Calculated properties

formula  space group  functional  result
TaV4Sb4  I4/m  r2SCAN meta-GGA  tantalum electric field gradient (V_zz) -12.2 ×10²¹ V/m²; η of the EFG at Ta 0.50; Ta quadrupolar coupling constant C_Q (absolute value) 938 MHz; Ta NQR frequency ν_NQR (highest line) 196 MHz; vanadium electric field gradient (V_zz) 2.62 ×10²¹ V/m²; η of the EFG at V 0.83
Na2GaAlSe4  I-4  r²SCAN+rVV10  gallium electric field gradient (V_zz) 3.07 ×10²¹ V/m²; η of the EFG at Ga 0.00; Ga quadrupolar coupling constant C_Q (absolute value) 12.7 MHz; Ga NQR frequency ν_NQR (highest line) 6.35 MHz; aluminum electric field gradient (V_zz) 1.44 ×10²¹ V/m²; η of the EFG at Al 0.00
InMo2O7F  P2/c  r2SCAN meta-GGA  indium electric field gradient (V_zz) 1.93 ×10²¹ V/m²; η of the EFG at In 0.50; In quadrupolar coupling constant C_Q (absolute value) 36.1 MHz; In NQR frequency ν_NQR (highest line) 5.89 MHz; molybdenum electric field gradient (V_zz) -10.3 ×10²¹ V/m²; η of the EFG at Mo 0.94
Mg6MnN5  P6_3/mcm  r2SCAN meta-GGA  magnesium electric field gradient (V_zz) 1.59 ×10²¹ V/m²; η of the EFG at Mg 0.49; Mg quadrupolar coupling constant C_Q (absolute value) 7.63 MHz; Mg NQR frequency ν_NQR (highest line) 2.19 MHz; manganese electric field gradient (V_zz) -0.81 ×10²¹ V/m²; η of the EFG at Mn 0.00
orthorhombic DyFeO3  -  r²SCAN+U  iron electric field gradient (V_zz) 1.51 ×10²¹ V/m²; η of the EFG at Fe 0.68
TlSrCrCl6  P-31c  r²SCAN+U+rVV10  chromium electric field gradient (V_zz) -0.144 ×10²¹ V/m²; η of the EFG at Cr 0.03; Cr quadrupolar coupling constant C_Q (absolute value) 0.521 MHz; Cr NQR frequency ν_NQR (highest line) 0.260 MHz; chlorine electric field gradient (V_zz) 11.5 ×10²¹ V/m²; η of the EFG at Cl 0.37
Ba2V3HP6O22  P-1  r²SCAN+U  barium electric field gradient (V_zz) 8.75 ×10²¹ V/m²; η of the EFG at Ba 0.30; Ba quadrupolar coupling constant C_Q (absolute value) 50.0 MHz; Ba NQR frequency ν_NQR (highest line) 25.4 MHz; hydrogen electric field gradient (V_zz) -0.56 ×10²¹ V/m²; η of the EFG at H 0.89
YbSn  P4/mmm  r2SCAN meta-GGA  tin electric field gradient (V_zz) -21.8 ×10²¹ V/m²; η of the EFG at Sn 0.00
Rb2PdCrS4  Fddd  r²SCAN+rVV10  rubidium electric field gradient (V_zz) -0.82 ×10²¹ V/m²; η of the EFG at Rb 0.40; Rb quadrupolar coupling constant C_Q (absolute value) 2.64 MHz; Rb NQR frequency ν_NQR (highest line) 1.35 MHz; chromium electric field gradient (V_zz) -2.91 ×10²¹ V/m²; η of the EFG at Cr 0.36
poitevinite (CuSO4·H2O)  -  r²SCAN+U  sulfur electric field gradient (V_zz) -2.39 ×10²¹ V/m²; η of the EFG at S 0.59; S quadrupolar coupling constant C_Q (absolute value) 4.01 MHz; S NQR frequency ν_NQR (highest line) 2.12 MHz
Lu6RuO12  R-3  r2SCAN meta-GGA  lutetium electric field gradient (V_zz) -25.7 ×10²¹ V/m²; η of the EFG at Lu 0.37; Lu quadrupolar coupling constant C_Q (absolute value) 2171 MHz; Lu NQR frequency ν_NQR (highest line) 459 MHz; ruthenium electric field gradient (V_zz) 1.56 ×10²¹ V/m²; η of the EFG at Ru 0.00
scheelite-type NH4ReO4  I4_1/a  r²SCAN+rVV10  nitrogen electric field gradient (V_zz) 0.048 ×10²¹ V/m²; η of the EFG at N 0.00; N quadrupolar coupling constant C_Q (absolute value) 0.024 MHz; N NQR frequency ν_NQR (highest line) 0.018 MHz; hydrogen electric field gradient (V_zz) 2.83 ×10²¹ V/m²; η of the EFG at H 0.01
SrPdIn2Sn  I4mm  r2SCAN meta-GGA  tin electric field gradient (V_zz) -3.48 ×10²¹ V/m²; η of the EFG at Sn 0.00
LaPd2Si  Cmcm  r2SCAN meta-GGA  lanthanum electric field gradient (V_zz) -4.31 ×10²¹ V/m²; η of the EFG at La 0.47; La quadrupolar coupling constant C_Q (absolute value) 21.5 MHz; La NQR frequency ν_NQR (highest line) 4.49 MHz; silicon electric field gradient (V_zz) -0.33 ×10²¹ V/m²; η of the EFG at Si 0.94
Fr2GdF6  P-62m  r2SCAN meta-GGA  francium electric field gradient (V_zz) 20.0 ×10²¹ V/m²; η of the EFG at Fr 0.00; gadolinium electric field gradient (V_zz) -1.01 ×10²¹ V/m²; η of the EFG at Gd 0.00; Gd quadrupolar coupling constant C_Q (absolute value) 31.0 MHz; Gd NQR frequency ν_NQR (highest line) 15.5 MHz
MnPtTeO6  P-31c  r²SCAN+U  oxygen electric field gradient (V_zz) -14.7 ×10²¹ V/m²; η of the EFG at O 0.37; O quadrupolar coupling constant C_Q (absolute value) 9.08 MHz; O NQR frequency ν_NQR (highest line) 2.65 MHz
RhCuAg  P4/nmm  r2SCAN meta-GGA  silver electric field gradient (V_zz) 0.98 ×10²¹ V/m²; η of the EFG at Ag 0.00
Ca4Ni3Zn  Pmm2  r2SCAN meta-GGA  zinc electric field gradient (V_zz) -4.86 ×10²¹ V/m²; η of the EFG at Zn 0.96; Zn quadrupolar coupling constant C_Q (absolute value) 14.3 MHz; Zn NQR frequency ν_NQR (highest line) 3.81 MHz
BiBO3  R3m  r2SCAN meta-GGA  bismuth electric field gradient (V_zz) -34.3 ×10²¹ V/m²; η of the EFG at Bi 0.00; Bi quadrupolar coupling constant C_Q (absolute value) 350 MHz; Bi NQR frequency ν_NQR (highest line) 58.3 MHz; boron electric field gradient (V_zz) 3.22 ×10²¹ V/m²; η of the EFG at B 0.00
Li2AgAsSe4  I-4  r²SCAN+rVV10  selenium electric field gradient (V_zz) 50.7 ×10²¹ V/m²; η of the EFG at Se 0.19
YCo2BP  I4mm  r2SCAN meta-GGA  yttrium electric field gradient (V_zz) -2.08 ×10²¹ V/m²; η of the EFG at Y 0.00; cobalt electric field gradient (V_zz) 3.28 ×10²¹ V/m²; η of the EFG at Co 0.61; Co quadrupolar coupling constant C_Q (absolute value) 33.3 MHz; Co NQR frequency ν_NQR (highest line) 6.87 MHz
NbFeAl  P-62m  r2SCAN meta-GGA  niobium electric field gradient (V_zz) -4.88 ×10²¹ V/m²; η of the EFG at Nb 0.40; Nb quadrupolar coupling constant C_Q (absolute value) 37.8 MHz; Nb NQR frequency ν_NQR (highest line) 6.21 MHz; aluminum electric field gradient (V_zz) 1.56 ×10²¹ V/m²; η of the EFG at Al 0.47
Ti3InC2 MAX phase  -  r2SCAN meta-GGA  indium electric field gradient (V_zz) -22.7 ×10²¹ V/m²; η of the EFG at In 0.00; In quadrupolar coupling constant C_Q (absolute value) 424 MHz; In NQR frequency ν_NQR (highest line) 70.6 MHz; carbon electric field gradient (V_zz) 0.48 ×10²¹ V/m²; η of the EFG at C 0.00
Cs2Au2ZrTe4  C222  r²SCAN+rVV10  cesium electric field gradient (V_zz) -3.77 ×10²¹ V/m²; η of the EFG at Cs 0.09; Cs quadrupolar coupling constant C_Q (absolute value) 0.312 MHz; Cs NQR frequency ν_NQR (highest line) 0.067 MHz; zirconium electric field gradient (V_zz) 1.17 ×10²¹ V/m²; η of the EFG at Zr 0.09